crystal; symmetry; system; functional; result
Ta6Si2O9N2; P-3m1; -; PBEsol; formation energy from the elements -2.18 eV atom⁻¹
MgZn4S5; P3m1, trigonal; -; r2SCAN; mean atomic volume 20.2 Å3/atom
Zr6TaSbO17; Ima2; temperature: 300; r2SCAN; "relative weight of four-phonon processes in the scattering of heat-conducting phonons at 300 K (r2SCAN Boltzmann transport) 5.5 %; r2SCAN BTE mean free path Λ50 at 50% thermal conductivity accumulation at 300 K 24.7 nm"
Cu3Ag3Sn2; P-6m2; -; r2SCAN; "volumetric mass density 9.41 g/cm3; decomposition energy ΔEd (compound minus competing phases) 112 meV atom⁻¹; cohesive energy (E_coh) 3.24 eV atom⁻¹; DOS(EF) 0.25 per eV per atom"